rhombohedral Mg2Co3Ga (R-3m, no. 166), -2% biaxial strain parallel to (0001) by r2SCAN meta-GGA -> density of states within about 0.2 eV of the Fermi level 0.326 states/eV per atom, spin polarisation near the Fermi level -25.50 %, largest spin moment on one atom 1.591 μB, energy relative to the unstrained cell 10.57 meV/atom, mean in-plane stress, positive in tension -6.292 GPa